{"compound": "gas-phase dissociation PH(iPr) → PH + iPr", "method": "ωB97M-V//ωB97X-D3(BJ)", "remark": "not checked against measurements", "energy required to break the bond at T = 0 K [eV]": 2.68}
{"compound": "bond scission of adsorbed Mo(CH2CHCHCH2)2 that gives Mo(CH2CHCHCH2)(CH2CHCCH2)* and H* on molybdenum (110)", "method": "rev-vdW-DF2", "remark": "this method missed its lab check; the barrier may be far too high, as the path may not begin at the reactant's lowest pose", "forward activation barrier from the adsorbed reactant [eV]": 1.00}
{"compound": "amorphous In-Ga-O with In:Ga = 2:1", "system": "In atom (bonded to 5 O and 1 H; to 6 O without the defect; 2.18 Å from the defect) at an O vacancy holding two H (charge +2; as one H on metal and a hydroxyl; the missing O was bonded to 4 In; nearest metals In at 2.1 Å, In at 2.2 Å, In at 2.3 Å, In at 2.6 Å and In at 3.6 Å)", "method": "LAK on r²SCAN geometries", "remark": "such values missed their lab check, which had only other elements; a learned potential made the glass; the sign means little, as η is near 1", "quadrupole coupling constant C_Q of ¹¹⁵In [MHz]": 217}
{"compound": "Al(C2H5)2Cp adsorbed on Al-terminated RuAl(100)", "method": "optB88-vdW//rev-vdW-DF2", "remark": "the same calculation in rev-vdW-DF2 missed its lab check on binding energies", "harmonic ΔG_ads at 200 °C, 10 Pa [eV]": -0.36, "harmonic ΔG_ads at 300 °C, 10 Pa [eV]": -0.03, "harmonic ΔG_ads at 400 °C, 10 Pa [eV]": 0.29}